Task: estimate the r²SCAN+rVV10 result for a film of ZrRu(110) on YOF(0001) (remark: this method failed a lab check: work of separation).
Answer: work of separation 0.92 J m⁻²

Task: estimate the r²SCAN+rVV10 result for a film of MoSi2(001) on Ti9Se2(010).
Answer: work of separation 2.52 J m⁻², smallest cross-interface atomic separation 2.43 Å and contact potential difference Φ(film) − Φ(substrate) 0.56 eV

Task: estimate the r²SCAN+rVV10 result for a film of Pa(110) on trigonal Si3N4(10-10) (remark: this method failed a lab check: work of separation).
Answer: work of separation 2.85 J m⁻²

Task: estimate the r²SCAN+rVV10 result for a film of LaS(100) on TeO2(101) (remark: this method failed a lab check: work of separation).
Answer: work of separation 2.70 J m⁻²

Q: What does r²SCAN+rVV10 give for a film of TiN(100) on Ni3P(110)?
A: The work of separation is 2.48 J m⁻², the smallest cross-interface atomic separation is 1.96 Å and the contact potential difference Φ(film) − Φ(substrate) is -2.04 eV.

Task: estimate the r²SCAN+rVV10 result for a film of HfRu(100) on MgO(100) (remark: this method failed a lab check: work of separation).
Answer: work of separation 1.38 J m⁻²

Task: estimate the r²SCAN+rVV10 result for a film of Te3SeO8(001) on InGaP2(100) [zincblende (110)].
Answer: work of separation 0.33 J m⁻², smallest cross-interface atomic separation 1.92 Å and interface dipole potential -0.52 eV

Task: estimate the r²SCAN+rVV10 result for a CuPd(110)/Ta-terminated TaB2(0001) (aluminium diboride type) stack.
Answer: work of separation 4.82 J m⁻², metal–substrate work of adhesion Wa (not exceeding 2σ_metal) 3.90 J m⁻², Young contact angle θY 0 ° and interfacial separation 2.11 Å

Q: What does r²SCAN+rVV10 give for a film of Nb(110) on InGaAs2(112) [zincblende (110)] (remark: this method failed a lab check: work of separation)?
A: The work of separation is 2.63 J m⁻².

Q: What does r²SCAN+rVV10 give for Pm-3n Nb3Au(100) on Cmcm ZrSi2(010)?
A: The work of separation is 4.86 J m⁻², the smallest cross-interface atomic separation is 2.51 Å and the contact potential difference Φ(film) − Φ(substrate) is -0.91 eV.

Task: estimate the r²SCAN+rVV10 result for a RuAl(110)/Sc2O3(110) (bixbyite type) stack (remark: this method failed a lab check: a work of adhesion's change between two substrates).
Answer: work of separation 1.34 J m⁻², metal–substrate work of adhesion Wa (not exceeding 2σ_metal) 1.34 J m⁻² and Young contact angle θY 120 °

Task: estimate the r²SCAN+rVV10 result for a film of Nb3Pt(111) on Cu3PSe4(010) (remark: this method failed a lab check: work of separation).
Answer: work of separation 3.32 J m⁻²

Q: What does r²SCAN+rVV10 give for a Rh(001)/YF3(001) (β-YF3 type) stack (remark: this method failed a lab check: a work of adhesion's change between two substrates)?
A: The work of separation is 0.81 J m⁻², the metal–substrate work of adhesion Wa (not exceeding 2σ_metal) is 0.81 J m⁻² and the Young contact angle θY is 137 °.

Q: What does r²SCAN+rVV10 give for a film of FeNi3(100) on MgAu(100)?
A: The work of separation is 2.92 J m⁻², the smallest cross-interface atomic separation is 2.46 Å and the contact potential difference Φ(film) − Φ(substrate) is -0.11 eV.

Q: What does r²SCAN+rVV10 give for an Os(0001)/TaN-terminated Ta2N(−12−11) (ε-Fe2N type) stack?
A: The work of separation is 5.12 J m⁻², the metal–substrate work of adhesion Wa (not exceeding 2σ_metal) is 5.12 J m⁻², the Young contact angle θY is 66 ° and the interfacial separation is 2.18 Å.

Task: estimate the r²SCAN+rVV10 result for a film of TiSi2(010) [Fddd] on Ta2Ni(110).
Answer: work of separation 5.18 J m⁻², smallest cross-interface atomic separation 2.19 Å and contact potential difference Φ(film) − Φ(substrate) 0.59 eV

Q: What does r²SCAN+rVV10 give for a Li(110)/Pd2Si(10−11) (Fe2P type) stack (remark: this method failed its lab check)?
A: The work of separation is 2.29 J m⁻², the metal–substrate work of adhesion Wa (not exceeding 2σ_metal) is 1.10 J m⁻² and the Young contact angle θY is 0 °.

Q: What does r²SCAN+rVV10 give for a film of TiRe(110) on Ni3B(011)?
A: The work of separation is 5.14 J m⁻², the smallest cross-interface atomic separation is 2.15 Å and the contact potential difference Φ(film) − Φ(substrate) is -0.11 eV.

Task: estimate the r²SCAN+rVV10 result for a NiAl(110)/TaN(10−10) (tungsten carbide structure) stack.
Answer: work of separation 1.75 J m⁻², metal–substrate work of adhesion Wa (not exceeding 2σ_metal) 1.75 J m⁻², Young contact angle θY 97 ° and interfacial separation 1.89 Å

Q: What does r²SCAN+rVV10 give for a film of YMg(110) on LiNbO3(11-20) (remark: this method failed a lab check: work of separation)?
A: The work of separation is 2.34 J m⁻².

Task: estimate the r²SCAN+rVV10 result for Immm Nb3B4(001) on Ccce AuSn4(010).
Answer: work of separation 2.76 J m⁻², smallest cross-interface atomic separation 2.73 Å and contact potential difference Φ(film) − Φ(substrate) -0.43 eV

Q: What does r²SCAN+rVV10 give for a film of hexagonal MoS2(0001) on Rb2PtC2(10-10)?
A: The work of separation is 0.35 J m⁻², the smallest cross-interface atomic separation is 3.33 Å and the interface dipole potential is 2.60 eV.

Q: What does r²SCAN+rVV10 give for a film of MoP2(010) on Ta(110)?
A: The work of separation is 3.82 J m⁻², the smallest cross-interface atomic separation is 2.41 Å and the contact potential difference Φ(film) − Φ(substrate) is 0.03 eV.

Q: What does r²SCAN+rVV10 give for a film of WS2(0001) on CdCN2(11-20)?
A: The work of separation is 0.36 J m⁻², the smallest cross-interface atomic separation is 2.94 Å and the interface dipole potential is -0.36 eV.

Q: What does r²SCAN+rVV10 give for a film of Nb5N6(0001) on PrHg(111)?
A: The work of separation is 3.00 J m⁻², the smallest cross-interface atomic separation is 2.57 Å and the contact potential difference Φ(film) − Φ(substrate) is 0.77 eV.

Q: What does r²SCAN+rVV10 give for a film of Ti4O5(001) on δ-NbN(100)?
A: The work of separation is 1.77 J m⁻², the smallest cross-interface atomic separation is 2.05 Å and the contact potential difference Φ(film) − Φ(substrate) is -1.16 eV.

Task: estimate the r²SCAN+rVV10 result for a film of Nd(0001) on ScPd3(111).
Answer: work of separation 3.20 J m⁻², smallest cross-interface atomic separation 2.70 Å and contact potential difference Φ(film) − Φ(substrate) -1.14 eV

Q: What does r²SCAN+rVV10 give for a Mo(110)/MoSi-terminated Mo3Si(001) (A15 type) stack?
A: The work of separation is 4.81 J m⁻², the metal–substrate work of adhesion Wa (not exceeding 2σ_metal) is 4.81 J m⁻², the Young contact angle θY is 65 ° and the interfacial separation is 2.15 Å.

Task: estimate the r²SCAN+rVV10 result for a film of BaO2(001) on Ba3As2O8(01-12).
Answer: work of separation 0.57 J m⁻², smallest cross-interface atomic separation 2.56 Å and interface dipole potential 0.30 eV

Q: What does r²SCAN+rVV10 give for Pm-3m ScAl3(110) on P-4m2 AlGaAs2(100) [zincblende (110)] (remark: this method failed a lab check: work of separation)?
A: The work of separation is 1.83 J m⁻².

Task: estimate the r²SCAN+rVV10 result for Pm-3m SrTl(100) on Pnnm In4Te3(100) (remark: this method failed a lab check: work of separation).
Answer: work of separation 1.55 J m⁻²

Task: estimate the r²SCAN+rVV10 result for a film of MoSe2(0001) on BaSe(100).
Answer: work of separation 0.37 J m⁻², smallest cross-interface atomic separation 3.51 Å and interface dipole potential 0.37 eV